Computed values

| Formula | Space group | Case | Theory | Result |
|---|---|---|---|---|
| ordered ZnS0.8Se0.2 | R3m | - | HSE03 | lowest optical phonon at the zone centre (negative if imaginary) 44.41 cm⁻¹ |
| Pd2Cu2InSn | I4mm | (110) in-plane biaxial strain of +0.8% | r²SCAN | lowest optical phonon at the zone centre (negative if imaginary) 69.53 cm⁻¹ |
| YScAlN3 | P3m1 | +2% uniaxial strain along [0001] | PBEsol | lowest optical phonon at the zone centre (negative if imaginary) 136.9 cm⁻¹; mean lattice thermal conductivity at 300 K 7.271 W/(m K); lattice thermal conductivity across the c axis at 300 K 7.639 W/(m K); lattice thermal conductivity along the c axis at 300 K 6.536 W/(m K); mean lattice thermal conductivity at 300 K with a single isotope of each element 7.272 W/(m K) |
| HP1-SiS2 | - | - | LDA | lowest optical phonon at the zone centre (negative if imaginary) 82.63 cm⁻¹ |